{"compound": "W/o-Hf₀.₅Zr₀.₅O₂/W stack in short circuit ((001)-oriented Pca2_1 film, (110)-oriented metal)", "system": "8 cation planes, ordered alloy, bcc W strained to the film, abrupt single-domain model, polarization relative to cubic fluorite, pointing from bottom to top, one extra O atom between cation planes 6 and 7 from the bottom, one per 79 Å², neutral cell", "method": "RPBE on r2SCAN+rVV10 geometries", "remark": "not checked against measurements; the added atom left the layer that it was put in", "formation energy of the added O (relative to O2 at 0 K, uncorrected) [eV]": -1.74}
{"compound": "Mo/o-Hf₀.₅Zr₀.₅O₂/Mo stack in short circuit ((001)-oriented Pca2_1 film, (110)-oriented metal)", "system": "8 cation planes, ordered alloy, bcc Mo strained to the film, abrupt single-domain model, polarization relative to cubic fluorite, pointing from bottom to top, one extra O atom between cation planes 5 and 6 from the bottom, one per 79 Å², neutral cell", "method": "PBEsol with a finer k-mesh on r2SCAN+rVV10 geometries", "remark": "not checked against measurements; the added atom left the layer that it was put in; the defect may be spread over several sites; includes a change in the film far from the defect", "formation energy of the added O (relative to O2 at 0 K, uncorrected) [eV]": -3.61}
{"compound": "TiN/o-Hf₀.₅Zr₀.₅O₂/TiN stack in short circuit ((001)-oriented Pca2_1 film, Ti-terminated (111) electrodes)", "system": "8 cation planes thick, ordered alloy, rock-salt TiN strained to fit the film, abrupt single-domain model, polarization counted from cubic fluorite, polarized from bottom to top, with one added O atom between cation planes 2 and 3 from the bottom, one per 79 Å², neutral cell", "method": "PBEsol on r2SCAN+rVV10 geometries", "remark": "not checked against measurements; the film became distorted at an interface", "formation energy of the added O (relative to O2 at 0 K, uncorrected) [eV]": -2.80}